First-principles data

| crystal | case | theory | remark | result |
|---|---|---|---|---|
| amorphous In-Ga-Zn oxide (In:Ga:Zn = 5:1:3) | O atom (neighbours Zn at 1.91 Å (which has 4 O), In at 2.00 Å (4 O), In at 2.02 Å (5 O)), defect-free, quenched sample 5, 1 eV broadening, energy scale calibrated to ZnO's measured peak | r²SCAN with a full core hole | not checked against measurements; a learned potential made the glass | σ_peak (O K-edge absorption, 1st of 3 peaks) 0.65 Mb; O K-edge XAS intensity at the top of peak 2 of 3 (as a cross section) 1.03 Mb; O K-edge NEXAFS cross section at the 3rd of 3 maxima 0.42 Mb |
| amorphous In-Ga-Zn oxide (In:Ga:Zn = 1:4:1) | O atom (neighbours Ga at 1.91 Å (which has 4 O), Zn at 1.98 Å (4 O), In at 2.12 Å (6 O), In at 2.24 Å (5 O)), defect-free, quenched sample 7, 1 eV broadening, energy scale calibrated to ZnO's measured peak | r²SCAN with a full core hole | not checked against measurements; a learned potential made the glass | σ_peak (O K-edge absorption, 1st of 2 peaks) 1.14 Mb; O K-edge XAS intensity at the top of peak 2 of 2 (as a cross section) 1.03 Mb |
| amorphous 5:1:6 indium-gallium-zinc oxide | O atom (neighbours Zn at 1.85 Å (which has 3 O), Ga at 1.85 Å (4 O), Zn at 2.00 Å (4 O), Zn at 2.40 Å (4 O); 3.93 Å from the defect) at an O vacancy (charge +2; the missing O was bonded to 1 In and 3 Zn; nearest metals Zn at 2.2 Å, In at 2.3 Å, Zn at 2.3 Å, Zn at 2.9 Å and Zn at 3.7 Å), spectrum broadened by 1 eV, photon energies calibrated using the experimental ZnO peak | r²SCAN with a full core hole | not checked against measurements; a learned potential made the glass; includes a lasting rearrangement of the glass | σ_peak (O K-edge absorption, 1st of 3 peaks) 1.11 Mb; O K-edge XAS intensity at the top of peak 2 of 3 (as a cross section) 0.98 Mb; O K-edge NEXAFS cross section at the 3rd of 3 maxima 0.44 Mb |
| amorphous 2:1:2 indium-gallium-zinc oxide | O atom (neighbours Ga at 1.95 Å (which has 5 O), Zn at 1.96 Å (4 O), Zn at 2.00 Å (4 O), In at 2.10 Å (4 O)), non-defective cell, melt-quench realization 7, spectrum broadened by 1 eV, photon energies calibrated using the experimental ZnO peak | r²SCAN with half a core hole | not checked against measurements; a learned potential made the glass | peak photoabsorption cross section in the single-peaked O K-edge spectrum 1.62 Mb |
| non-crystalline Ga-Zn oxide of metal composition Ga:Zn = 1:1 | O atom (neighbours Ga at 1.90 Å (which has 4 O), Zn at 1.99 Å (4 O), Zn at 2.15 Å (5 O), Zn at 2.21 Å (4 O); 2.55 Å from the defect) at an O vacancy (charge 0; the missing O was bonded to 2 Ga and 1 Zn; nearest metals Zn at 1.5 Å, Ga at 1.6 Å, Ga at 2.5 Å, Zn at 3.0 Å and Ga at 3.3 Å), spectrum broadened by 1 eV, photon energies calibrated using the experimental ZnO peak | r²SCAN with half a core hole | not checked against measurements; a learned potential made the glass | σ_peak (O K-edge absorption, 1st of 3 peaks) 1.08 Mb; O K-edge XAS intensity at the top of peak 2 of 3 (as a cross section) 1.30 Mb; O K-edge NEXAFS cross section at the 3rd of 3 maxima 0.57 Mb |
| non-crystalline In-Ga oxide of metal composition In:Ga = 1:5 | O atom (neighbours Ga at 1.83 Å (which has 4 O), Ga at 1.95 Å (5 O), In at 2.07 Å (4 O); 2.74 Å from the defect) at an O vacancy (charge +2; the missing O was bonded to 1 In and 2 Ga; nearest metals Ga at 2.2 Å, Ga at 2.4 Å, Ga at 2.8 Å, Ga at 2.8 Å and In at 2.9 Å), spectrum broadened by 1 eV, photon energies calibrated using the experimental ZnO peak | r²SCAN with a full core hole | not checked against measurements; a learned potential made the glass | σ_peak (O K-edge absorption, 1st of 5 peaks) 1.02 Mb; O K-edge XAS intensity at the top of peak 2 of 5 (as a cross section) 1.01 Mb; O K-edge NEXAFS cross section at the 3rd of 5 maxima 0.73 Mb; maximum cross-section of the 4th of 5 peaks in the O K-edge absorption spectrum 0.40 Mb; maximum cross-section of the 5th of 5 peaks in the O K-edge absorption spectrum 0.47 Mb |
| amorphous 1:3:2 indium-gallium-zinc oxide | O atom (neighbours Ga at 1.81 Å (which has 4 O), Zn at 1.95 Å (4 O), In at 2.11 Å (5 O)), non-defective cell, melt-quench realization 7, spectrum broadened by 1 eV, photon energies calibrated using the experimental ZnO peak | r²SCAN with half a core hole | not checked against measurements; a learned potential made the glass | σ_peak (O K-edge absorption, 1st of 3 peaks) 1.11 Mb; O K-edge XAS intensity at the top of peak 2 of 3 (as a cross section) 0.82 Mb; O K-edge NEXAFS cross section at the 3rd of 3 maxima 0.74 Mb |
| non-crystalline Ga-Zn oxide of metal composition Ga:Zn = 5:1 | mean spectrum of 64 random O atoms, defects: none, broadening: 1 eV, energy calibration: ZnO peak (expt.) | LAK with a full core hole on r²SCAN geometries | not checked against measurements; a learned potential made the glass | peak photoabsorption cross section in the single-peaked O K-edge spectrum 1.05 Mb |